First-principles data

1. Cd1 Mg1 O6 Zn4 (P3m1): DFT-PBE E_f -1.54 eV per atom